| compound | symmetry | functional | net spin moment [Bohr magnetons per atom] |
|---|---|---|---|
| B3O4NH2 | P1 | HSE06 hybrid DFT | 0.00 |
| MgV(OH)6 | R3 | r2SCAN+U+rVV10 | 0.07 |
| V3W2Os3 | Pmm2 | r2SCAN meta-GGA | 0.00 |
| Rb2Al2Se3S | Cm | r2SCAN+rVV10 | 0.00 |
| UHfTe3 | Cmcm | DFT (PBE) | 0.65 |
| CaBe2AsP | P-3m1 | r2SCAN meta-GGA | 0.00 |
| Cu3Mg2O6 | P1 | r2SCAN meta-GGA | 0.00 |
| Na2AgCd2O2F3 | I4mm | r2SCAN meta-GGA | 0.00 |
| Mg4Cr3O13 | P-43m | r2SCAN+U | 0.00 |
| TlCuZrTe3 | Cmcm | HSEsol | 0.00 |
| Co2B2O5 | C2 | r2SCAN+U | 0.00 |
| CsYCd2Se4 | P3m1 | r2SCAN meta-GGA | 0.00 |